Simulation summary

Crystal	Symmetry	Theory	Calculated VBM–CBM gap [eV]
Pd7Sb3	C2/m	r2SCAN meta-GGA	0.00